Computed values

tetragonal Ga$_2$S$_2$Te (I4$_1$md), Cd dopant on a Ga site (CdGa), 1 in 12 | PBEsol | a: 7.095 angstrom | unit-cell parameter c: 10.28 angstrom | average bond length at the dopant site (4 nearest neighbors): 2.593 angstrom | relative variation of the volume per atom: 1.436 %
monoclinic PtNi$_6$ (C2/m) | PBEsol | formation energy: -0.01 eV per atom
C$_2$P$_2$Te, two-dimensional (2D) nanosheet | PBEsol | N(E) within ~0.4 eV of E$_F$: 0.219 states/eV per atom
orthorhombic TaNb$_2$N$_3$ (Amm2), (010) surface, 4.4 Å film | r2SCAN | N(E) within ~0.2 eV of E$_F$: 0.889 states/eV per atom